Simulation summary

formula	case	functional	remark	XPS chemical shift ΔE_b of the In 3d level relative to its mean in the defect-free film [eV]
amorphous InGaZnO4	In atom (neighbours O at 2.04, 2.08, 2.11, 2.14 and 2.19 Å; nearest metal Ga at 2.93 Å; 3.88 Å from the defect) at an O vacancy (charge +2; the missing O was bonded to 1 In and 2 Ga; nearest metals In at 2.1 Å, Ga at 2.6 Å, Ga at 2.7 Å, Ga at 2.8 Å and Zn at 3.0 Å)	HSE06 ΔSCF on r2SCAN geometries	not checked against measurements; a learned potential made the glass; includes a lasting rearrangement of the glass; without the cell's charged background, about 0.2 eV higher per unit of positive charge	-0.15